According to DFT (PBE), the (11-20) surface of SnSi5 (P3m1) (4.0 Å film, hydrogen-capped) has an electron affinity of 3.04 eV. At the DFT (PBE) level, Zn₃O₂S(100) (Imm2, #44) (film 5.2 angstroms in thickness) shows an electron affinity of 4.12 eV. According to rev-vdW-DF2, a 2D sheet of C (R3̄m, #166) (5-layer) has an electron affinity of 4.46 eV. In the lab, C (graphene, P6/mmm) shows an electron affinity of 4.57 eV (monolayer graphene, nominal value). According to DFT (PBE), Ge substituting for B in a sheet of BAs (1 in 16) (remark: doubtful) has an electron affinity of 4.86 eV. According to PBE0@PBE, YLaO₃(010) (P2₁/m, #11) (film 7.5 angstroms in thickness) has an electron affinity of 0.79 eV. At the hybrid DFT (HSE06) level, the (010) surface plane of sinoite (Si₂N₂O) (film 5.5 angstroms in thickness) shows an electron affinity of 3.27 eV. At the PBE+D3(BJ) level, a 2D sheet of ordered Sb₂S₁.₅Se₁.₅ (Pm, #6) (1 ML) (remark: doubtful) shows an electron affinity of 4.43 eV. At the MS2 level, the (11-20) surface of CuPt-ordered InGaAs2 (R3m) (4.2 Å film) shows an electron affinity of 3.63 eV.